Calculated properties

hybrid DFT (HSE06) run on monoclinic Ga2O3, complex formed by a Ga-site vacancy and substitutional Mg on the Ga site, on the Ga site with 4 O neighbours at a mean 1.84 Å and the Ga site with 6 O neighbours at a mean 2.00 Å, net spin 2 μB at charge -2 and 1 μB at charge -3, in a metastable form at charge -3 (remark: the pair isn't bound at some charges; its two charges lie on unlike sites; such energies were too low in their lab check) finished: vertical emission energy if radiative (electron capture at charge -2) = 0.28 eV, vertical photoionization energy (electron release from charge -3) = 2.83 eV
DFT (r2SCAN) run on 3C-SiC (space group F-43m), Co on Si's site, net spin 4 μB at charge -1 and 3 μB at charge -2 (remark: the spin is unsure; such values missed their lab check) finished: emission width at 0 K (hole capture at charge -2) = 0.33 eV
DFT-PBEsol run on α-cristobalite SiO2(101) slab bearing 4.9 single silanols (≡Si-OH) per square nanometer of surface, band of the Si-O stretch of OH bonded to Si (mixed with the bend of OH bonded to Si; motion of the slab's own bonds; 5 modes per cell) at the reacting site before the step O-H* + Si(nPr)Cl3 → O-Si(nPr)Cl2* + HCl, 1.6 nm² cell (remark: not checked against measurements; rough, from few k-points) finished: infrared intensity (per cell, summed over both in-plane directions) = 610 km/mol
ωB97M-V/SMD//B3LYP-D4 run on the aqueous cleavage of the Ge-O bond of Ge(OH)-OGeOH (a cluster model of GeO) by H3PO4, 3 further explicit waters, etchant at 1 mol/L, associative path (remark: this method missed its lab check; no saddle was found, so a constrained structure stands in for it) finished: electronic energy of the first transition state relative to the separated reactants (Ge-O forms) = -50.9 kJ/mol, electronic energy of the third transition state relative to the separated reactants (Ge-O forms and Ge-O breaks) = -72.4 kJ/mol
HSE06 on r2SCAN geometries run on amorphous indium gallium zinc oxide with an atomic ratio of In:Ga:Zn = 3:2:1, O atom (neighbours Ga at 1.92 Å (which has 5 O), In at 2.06 Å (5 O), In at 2.12 Å (5 O); 2.67 Å from the defect) at interstitial H (charge -1; as H on metal; nearest metals Zn at 1.7 Å, In at 1.8 Å, In at 2.6 Å, In at 3.3 Å and Ga at 3.7 Å) (remark: such values missed their lab check; a learned potential made the glass; usually not the lowest form at this charge) finished: quadrupole coupling C_Q of ¹⁷O = 4.56 MHz, field-gradient asymmetry η = 0.56
DFT (r2SCAN) run on diffusion of the Si vacancy along the coincidence interface of tetragonal MoSi2(110) with bcc Ta(110), matched at 3:7 surface cells, rotated by 24.7°, Ta strained by 1.4% and -3.1% (remark: this method missed its lab check; an idealized interface) finished: segregation energy from the same defect in bulk MoSi2 (negative if bound) = -0.20 eV
hybrid DFT (HSE06) run on Ti on Hf's site near the interface of monoclinic HfO2(001) on amorphous SiO2, 0.8 Å into the monoclinic HfO2 from interface 2, at a site bonded to 7 O (remark: one site in one model; this method missed its lab check) finished: vertical level above valence band of monoclinic HfO2 (charge 0 to -1) = 5.79 eV, relaxation energy after the vertical transition (charge 0 to -1) = 1.24 eV, vertical level above valence band of monoclinic HfO2 (charge -1 to 0) = 3.21 eV, relaxation energy after the vertical transition (charge -1 to 0) = 1.34 eV, mass-weighted displacement ΔQ between the charge states (0/-1) = 2.4 amu^½ Å
rev-vdW-DF2 run on bare Ni(111), ordered monolayer of the sulfonic acid C12H26O3S (R-SO3H → RSO3* + ½ H2, R = dodecyl), 4.81 molecules per nm², 1 per cell (remark: not checked against measurements; uncertain by about 0.2 μB) finished: change in the ferromagnetic slab's spin moment on coating = 0.3 μB per molecule
r2SCAN+rVV10//rev-vdW-DF2 run on the reaction Co(CH3CH(CH2)NC(CH3)NCH(CH3)CH3)* → Co* + CH3CH(CH2)NC(CH3)NCH(CH3)CH3* on Co/Si-terminated CoSi(100) precovered with 15.4 Si per nm², 1.56 nm² cell (remark: this method puts whole depositions too far uphill; the surface itself rearranges; the layer rearranges into a higher form than its reference, and a lower one may exist; the layer rearranges into a lower form than its reference; an adsorbed state may be short-lived; the layer is metastable; the slab's lower magnetic state isn't used) finished: reaction energy (each species adsorbed separately) = -0.39 eV
a mean-field microkinetic model on optB88-vdW//rev-vdW-DF2 (worse than guessing on published processes) run on thermal ALD of Ru on Ru(0001) from Ru(hfac)2(CO)2, then N2O, doses: 10 Pa for 2 s then 100 Pa for 10 s, with 5 s purges, hfac: hexafluoroacetylacetonate (remark: this model missed its lab check; the model has no sink for the precursor's carbon, so any that stays limits growth; no growth of Ru, with solid RuO2 favoured; that may be false, as this functional puts deposition too far uphill) finished: net Ru growth per cycle (200 °C) = 0.00 atoms/nm², net Ru growth per cycle (300 °C) = 0.00 atoms/nm², net Ru growth per cycle (400 °C) = 0.00 atoms/nm²
r2SCAN+rVV10 run on WO3 in the amorphous state, reaction W-O + HBr → W-Br + H-O of one molecule with one W-O bond, at one 1.76 Å bond picked for a low product, with the attacked W bonded to 5 O, and the leaving O to 2 W at an angle of 126° to the bond, in the product (remark: a learned potential made the glass; its cells are open ones, with large voids; the molecule splits at another bond first) finished: distance from the attacked W to the leaving O = 2.28 Å, distance from the attacked W to the molecule's Br = 2.49 Å, distance from the molecule's Br to the transferred H = 2.76 Å, distance from the leaving O to the transferred H = 0.97 Å
DFT (r2SCAN) run on amorphous In-Zn oxide (In:Zn = 2:1), O atom (bonded to 2 In and 1 Zn; 3.56 Å from the defect) at interstitial H (charge +1; as a hydroxyl; nearest metals In at 2.5 Å, In at 2.6 Å, Zn at 2.7 Å, In at 2.8 Å and Zn at 2.9 Å) (remark: not checked against measurements; a learned potential made the glass; without the cell's charged background, about 0.2 eV higher per unit of positive charge; with the core hole its sign may differ) finished: initial-state O 1s binding-energy shift (relative to its element's mean in the defect-free film) = -0.25 eV, initial-state O 1s binding-energy shift (relative to the same atom without the defect) = -0.09 eV